First-principles data

With LAK on r2SCAN geometries, we obtain for InGaZnO4 (R3m) with I on 2.78% of the O sites (1.4×10²¹ cm⁻³) (crystal with Ga and Zn in separate layers, periodic array of neutral dopants, site beside 1 Ga and 3 Zn, at the undoped r2SCAN lattice, no spin-orbit coupling) (remark: the same calculation in HSE06 missed its lab check) a m_opt,∥c (undoped host, RBA, matched electron concentration) of 0.518 m_0 and a m_opt,⊥c (undoped host, RBA, matched electron concentration) of 0.444 m_0.
Calculations on 2H-MoTe2 (P63/mmc) substitutionally doped with tantalum to 5.4×10²⁰ cm⁻³ (4.17% of the molybdenum sites) (bulk layered crystal, periodic array of neutral dopants, at the undoped r2SCAN+rVV10 lattice, no spin-orbit coupling) with HSE06 on r2SCAN+rVV10 geometries (remark: this method missed its lab check) yield a c-axis optical mass m*_opt (undoped host, rigid bands, same hole concentration) of 2.13 m_0 and an optical effective mass perpendicular to the c axis of the undoped host in the rigid-band approximation at the same hole concentration of 0.909 m_0.
With TASK on r2SCAN geometries, we obtain for Si-doped InAlP2 (P-4m2, 6.25% of Al sites substituted, 6.8×10²⁰ cm⁻³) (ordered alloy, periodic array of neutral dopants, at the undoped r2SCAN lattice, no spin-orbit coupling) (remark: the same calculation in HSE06 missed its lab check) a m_opt,∥c (undoped host, RBA, matched electron concentration) of 0.373 m_0 and a m_opt,⊥c (undoped host, RBA, matched electron concentration) of 0.539 m_0.
Calculations on Zn2SnO4 (P4122) with Zr on 6.25% of the Zn sites (1.5×10²¹ cm⁻³) (periodic array of neutral dopants, site beside 6 O, at the undoped r2SCAN lattice, site symmetry 2, no spin-orbit coupling) with TASK on r2SCAN geometries (remark: the same calculation in HSE06 missed its lab check; another form is close in energy, and other methods may prefer it) yield a m_opt,∥c (undoped host, RBA, matched electron concentration) of 0.599 m_0 and a m_opt,⊥c (undoped host, RBA, matched electron concentration) of 0.630 m_0.
Calculations on rutile GeO2 (P42/mnm) doped with Sb on 4.17% of the Ge sites (1.5×10²¹ cm⁻³) (periodic array of neutral dopants, at the undoped r2SCAN lattice, no spin-orbit coupling) with TASK on r2SCAN geometries (remark: the same calculation in HSE06 missed its lab check) yield a m_opt,∥c (undoped host, RBA, matched electron concentration) of 0.444 m_0 and a m_opt,⊥c (undoped host, RBA, matched electron concentration) of 0.533 m_0.